- O2 adsorbed on the Rh(211) surface precovered with 7.5 × 10^14 O atoms/cm², in-plane cell area 1.07 nm²: RPBE//rev-vdW-DF2 (remark: the same calculation in rev-vdW-DF2 missed its lab check on clean surfaces; an adsorbed state may be short-lived; it may split as it lands) adsorption energy relative to that on the clean surface (positive = destabilized) 1.00 eV
- MoOCl4 adsorbed on Mo(321) precovered with 7.2 CH3 per nm², 1.11 nm² cell: RPBE//rev-vdW-DF2 (remark: the same calculation in rev-vdW-DF2 missed its lab check on clean surfaces; the layer rearranges into a higher form than its reference, and a lower one may exist; it may split as it lands; the search may have missed a lower arrangement of the layer) adsorption energy relative to that on the clean surface (positive = destabilized) 4.83 eV
- chd adsorbed on Ru(0001) precovered with 0.6 cymene per nm², 1.59 nm² cell, chd: 1,3-cyclohexadiene, cymene: p-cymene: RPBE//rev-vdW-DF2 (remark: the same calculation in rev-vdW-DF2 missed its lab check on clean surfaces; the clean surface's cell may differ in width) adsorption energy relative to that on the clean surface (positive = destabilized) 0.37 eV
- SiHI2 adsorbed on Si-terminated Mo3Si(110) precovered with 8.9 Cl per nm², in-plane cell area 1.35 nm²: rev-vdW-DF2 (remark: this method missed its lab check on clean surfaces; the surface itself rearranges; an adsorbed state may be short-lived) adsorption energy relative to that on the clean surface (positive = destabilized) 2.64 eV